Crystal	Symmetry	Theory	NN Mn–Se separation [Å]	NN Cu–Se separation [Å]	NN K–Se separation [Å]
K<sub>2</sub>CuMnSe<sub>4</sub>	Fddd	r2SCAN+rVV10	2.28	2.39	3.37